Calculated properties

## B4 magnesium selenide, sheared by +1.8% between the [0001] and [11$\bar{2}$0] axes
GLLB-SC results
theoretical energy gap: 4.98 eV
lab value: unstrained MgSe (zinc blende, F-43m): band gap 4.05 eV (300 K)

## fluorite titanium dioxide (space group Fm$\bar{3}$m)
HSE06+SOC results
theoretical energy gap: 2.64 eV
lab value: TiO2 (phase not stated): band gap 3.0 eV (298 K)

## WS2, sheet, +1% uniaxial strain in its plane, at right angles to a shortest lattice vector
HSE06@PBE results
theoretical energy gap: 2.42 eV

## ordered Al$_{0.5}$Ga$_{0.5}$N (space group P3m1)
GGA-PBE results
theoretical energy gap: 3.05 eV

## hexagonal CoNiP (space group P$\bar{6}$2m)
GGA-PBE results
theoretical energy gap: 0.00 eV

## CaO$_6$PbTi$_2$ (space group P4/mmm)
DFT-LDA results
theoretical energy gap: 1.88 eV

## hexagonal La2O3 (space group P-3m1), -4.5% biaxial strain in the (11-20) plane
r2SCAN meta-GGA results
theoretical energy gap: 3.95 eV
lab value: unstrained La2O3 (P-3m1): band gap 6.0 eV (approximate)

## Cd3SSeTe (space group P3m1)
HSE06 hybrid DFT results
theoretical energy gap: 0.75 eV